Formula & Symmetry & System & Functional & Remark & Result & experimental value \\
\hline
VGe2 (vanadium digermanide) & I4/mmm & - & PBEsol+DMFT & - & calculated band-gap energy 0.0 eV & - \\
Mn3PdPt2Ni6 & C2/m & - & r2SCAN meta-GGA & - & calculated band-gap energy 0.0 eV & - \\
Sn2HfF8 & C2/m & - & rVV10 & - & calculated minimum direct energy gap 3.932 eV & - \\
AuAl & P213 & - & HSE12s+SOC & without LO-TO splitting & maximum zone-center phonon frequency (no LO-TO splitting) 269 cm^-1 & - \\
3R-WS2 & R3m & +4.5% shear strain between [11-20] and [0001] & GFN1-xTB (tight binding) & doubtful: it relaxed to a cell whose proportions differ from the given one's by over 8% & E_strain 1.536 meV per atom; τ 0.643 GPa & - \\
Nb2Rh & I4/mcm & - & DFT (PBEsol) & - & bulk modulus B 219 GPa & - \\
Hf2ZrGa3 & Cmmm & +1.5% biaxial strain in the (001) plane & r2SCAN meta-GGA & - & DOS near E_F (about ±0.2 eV) 0.618 states/eV per atom; E_strain 4.678 meV per atom; avg. in-plane stress (+ = tension) 2.631 GPa & - \\
Ca2RuGaN & P4/mmm & - & r2SCAN meta-GGA & - & lowest optical phonon frequency at Γ (imaginary shown as negative) -29.33 cm^-1 & - \\
Au3VSSe3 & R3m & - & PBEsol+DMFT & - & calculated band-gap energy 0.3 eV & - \\
Ba3SiO & Imma & - & PET-OMAD-S (machine-learned potential) & - & volume per atom 30 Å3/atom & - \\
Al3GaS4Se2 & Cm & on the lattice of Al3InS4Se2 & SevenNet-0 (machine-learned potential) & without LO-TO splitting & maximum zone-center phonon frequency (no LO-TO splitting) 427 cm^-1 & - \\
ordered Zr1.5Ti0.5N & Amm2 & - & DFT (PBEsol) & - & calculated band-gap energy 0.0 eV & - \\
CdPSeS2 & C2/m & - & HSE06+BSE & - & n(589 nm) with excitonic effects 2.719 & - \\
VReS3Te & P3m1 & - & r²SCAN+D3(BJ)-ATM & - & volume per atom 18 Å3/atom & - \\
akimotoite (MgSiO3) & R-3 & - & HSE06 hybrid DFT & - & calculated minimum direct energy gap 8.300 eV & MgSiO3 (enstatite, Pbca): band gap = 8.8 eV (300 K, normal-incidence specular reflectance) \\
MnGaGe & P4/nmm & -2.4% biaxial strain in the (100) plane & r²SCAN+rVV10 & - & volume per atom 15 Å3/atom & - \\